With DFT (PBEsol), we obtain for a (11-20)-oriented CuPt-ordered In₀.₅Al₀.₅P surface (R3m, no. 160) (film thickness 4.0 Å) an electron affinity χ of 3.79 eV. With r2SCAN meta-GGA, we obtain for a (11-20)-oriented CdZrCSe surface (P3m1, no. 156) (film thickness 4.0 Å) an E_vac − E_VBM of 4.24 eV. Calculations on Li4Mg2Ag8ZnCd (P2/m) with DFT (PBE) yield a calculated energy band gap of 0.00 eV. With DFT (PBE), we obtain for a (11-20)-oriented GaInAsSb surface (R3m, no. 160) (film thickness 8.8 Å) a surface energy σ of 0.29 J/m².